Compound, Case, Functional, Remark, Theoretical change in the band gap on doping (between the host-like band edges) [eV]
"Si-substituted InGaZnO₄ (R3m, 11.1% of the Zn sublattice, 1.4×10²¹ cm⁻³)", "crystal with Ga and Zn in separate layers, periodic array of neutral dopants, at the undoped r2SCAN lattice, no spin-orbit coupling", r2SCAN, the same calculation in HSE06 missed its lab check, 0.022
beta-Ga₂O₃ (C2/m) containing 3.2×10²¹ bromine atoms per cubic centimeter in place of 5.56% of its oxygen atoms, "periodic array of neutral dopants, site beside 3 Ga (1 of them tetrahedral), at the undoped r2SCAN lattice, no spin-orbit coupling", r2SCAN, the same calculation in HSE06 missed its lab check; forms that distort the whole host were lower, -0.286
"GaAs:Cd (F-43m, [Cd] = 1.4×10²¹ cm⁻³, 6.25% of the Ga sublattice)", "periodic array of neutral dopants, at the undoped r2SCAN lattice, no spin-orbit coupling", LAK on r2SCAN geometries, the same calculation in HSE06 missed its lab check, -0.070
ZnO (P63mc) with Sc on 6.25% of the Zn sites (2.6×10²¹ cm⁻³), "periodic array of neutral dopants, at the undoped r2SCAN lattice, no spin-orbit coupling", TASK on r2SCAN geometries, the same calculation in HSE06 missed its lab check, -0.047
Ge (Fd-3m) with P on 1.56% of the Ge sites (6.8×10²⁰ cm⁻³), "periodic array of neutral dopants, at the undoped r2SCAN lattice, no spin-orbit coupling, conduction band edge taken at L", LAK on r2SCAN geometries, the same calculation in HSE06 missed its lab check, -0.031
GaAs (F-43m) with Be on 6.25% of the Ga sites (1.4×10²¹ cm⁻³), "periodic array of neutral dopants, at the undoped r2SCAN lattice, no spin-orbit coupling", TASK on r2SCAN geometries, the same calculation in HSE06 missed its lab check, 0.079
2H-MoTe2 (P63/mmc) with Nb on 3.12% of the Mo sites (4.1×10²⁰ cm⁻³), "bulk layered crystal, periodic array of neutral dopants, at the undoped r2SCAN+rVV10 lattice, no spin-orbit coupling", LAK on r2SCAN+rVV10 geometries, the same calculation in HSE06 missed its lab check, -0.020
InP (F-43m) with Mg replacing 3.12% of the In atoms (6.1×10²⁰ cm⁻³), "periodic array of neutral dopants, at the undoped r2SCAN+rVV10 lattice, no spin-orbit coupling", r2SCAN, the same calculation in HSE06 missed its lab check, 0.050